Cd2SSe (P-4m2, #115), +3% biaxial strain in the (001) plane by DFT-PBEsol => a 4.341 Å, lattice parameter c 5.687 Å, mass density 5.203 g/cm3, average nearest-neighbor distance ⟨dNN⟩ 2.575 Å, shortest center-to-vertex distance in the Cd coordination polyhedron 2.555 Å, maximum distance from Cd to its first-shell neighbors 2.637 Å
HgF2 (Fm-3m, #225), at 2.5 GPa by DFT-PBEsol => a 5.506 Å, mass density 9.492 g/cm3, average nearest-neighbor distance ⟨dNN⟩ 2.384 Å, shortest center-to-vertex distance in the F coordination polyhedron 2.384 Å, maximum distance from F to its first-shell neighbors 2.384 Å, relative volume variation -2.257 % [experiment: HgF2 (fluorite type (C1), Fm-3m) at ambient pressure: a = 5.55 Å]